Calculated properties

With DFT (PBEsol), we obtain for monoclinic Li2MnSnS4 in Pc, No. 7 a heat of formation of -0.82 eV/atom.
Calculations on trigonal GePb11 in P31m, No. 157 with r2SCAN meta-GGA yield a heat of formation of 0.22 eV/atom.
Calculations on tetragonal CsTlTcFCl5 in P4mm, No. 99 with DFT-LDA (remark: doubtful: it includes the strain energy of another functional's geometry) yield a heat of formation of -1.56 eV/atom.
With r2SCAN meta-GGA, we obtain for tetragonal TiMnPd6 in P4/mmm, No. 123 a heat of formation of -0.54 eV/atom.
Calculations on orthorhombic Ta2Nb3Hg in Cmmm, No. 65 with vdW-DF-C09 yield a heat of formation of -0.02 eV/atom.
Calculations on orthorhombic Ca2In6SiGe in Amm2, No. 38 with r2SCAN meta-GGA yield a heat of formation of -0.18 eV/atom.
With MACE-MPA-0 (machine-learned potential), we obtain for K2Sn2O5 in C2/m a heat of formation of -1.68 eV/atom.
With vdW-DF2, we obtain for InB7P6As2 in P3m1 (remark: doubtful: it includes the strain energy of another functional's geometry) a heat of formation of -0.21 eV/atom.
Calculations on tetragonal Ni4Ag5 in I4/mmm, No. 139 with DFT (PBEsol) yield a heat of formation of 0.21 eV/atom.
With DFT (PBEsol), we obtain for tetragonal Sr2ZrTiO6 in P4/mmm, No. 123 a heat of formation of -3.30 eV/atom.
Calculations on tetragonal Cs5AuO2Te in P4/mmm, No. 123 with SCAN+rVV10 (remark: doubtful: it includes the strain energy of another functional's geometry) yield a heat of formation of -1.24 eV/atom.
With DFT (PBEsol), we obtain for trigonal MgBeHg2Te4 in P3m1, No. 156 a heat of formation of -0.28 eV/atom.